Sn2OFBr [Cmme, No. 67], under +5.4% shear between [010] and [001] | PBEsol | lowest zone-centre optic mode frequency (negative when imaginary) 48.21 cm⁻¹ | orientationally averaged electronic relative permittivity ε_r,∞ 6.455 | orientationally averaged refractive index in the long-wavelength limit 2.541
Sn3Ge2C [I-4m2, No. 119] | SevenNet-0 (machine-learned potential) (remark: doubtful: it relaxed to a cell whose proportions differ from the given one's by over 8%) | lowest zone-centre optic mode frequency (negative when imaginary) 39.44 cm⁻¹
Al2Zn3S5Se [R3, No. 146], -0.5% equibiaxial strain in (0001) | r2SCAN | lowest zone-centre optic mode frequency (negative when imaginary) 78.98 cm⁻¹ | orientationally averaged electronic relative permittivity ε_r,∞ 5.087 | orientationally averaged refractive index in the long-wavelength limit 2.256 | birefringence (n_e − n_o) 0.018
Al2In5P4As3 [R3m, No. 160], +1.6% equibiaxial strain in (0001) | PET-OMAD-S+D3(BJ) (machine-learned potential) | lowest zone-centre optic mode frequency (negative when imaginary) 28.17 cm⁻¹
Ru4GeSi3 [R3, No. 146], at a pressure of 4 GPa | r2SCAN | lowest zone-centre optic mode frequency (negative when imaginary) 156.5 cm⁻¹ | isotropic average of the lattice thermal conductivity tensor at 300 K 13.05 W/mK | in-plane (⊥ c) lattice thermal conductivity at 300 K 12.69 W/mK | c-axis phonon thermal conductivity κ_ph at T = 300 K 13.79 W/mK | average lattice thermal conductivity of the isotopically pure crystal at 300 K 13.50 W/mK
SnSr4GeO8 [C2/m, No. 12] | PBEsol | lowest zone-centre optic mode frequency (negative when imaginary) 14.38 cm⁻¹ | orientationally averaged electronic relative permittivity ε_r,∞ 4.055 | orientationally averaged refractive index in the long-wavelength limit 2.014
MoV2O8 [Cmm2, No. 35], -2% equibiaxial strain in (001) | r2SCAN | lowest zone-centre optic mode frequency (negative when imaginary) -117.1 cm⁻¹ | orientationally averaged electronic relative permittivity ε_r,∞ 5.195 | orientationally averaged refractive index in the long-wavelength limit 2.279
Cu2InAlS2Se2 [C2] | PET-OMat-S (machine-learned potential) | lowest zone-centre optic mode frequency (negative when imaginary) 55.26 cm⁻¹
AlIn6P7 [R3m, No. 160] | PBEsol | lowest zone-centre optic mode frequency (negative when imaginary) 31.07 cm⁻¹
Pt2Ni [I4/mmm, No. 139] | EAM (force field) | lowest zone-centre optic mode frequency (negative when imaginary) 91.54 cm⁻¹
WHg3N4 [I-42m, No. 121] | PET-MAD-S 1.6 (machine-learned potential) | lowest zone-centre optic mode frequency (negative when imaginary) 36.12 cm⁻¹
ScAuCs2H6 [Cm, No. 8] | HSE06 | lowest zone-centre optic mode frequency (negative when imaginary) 35.48 cm⁻¹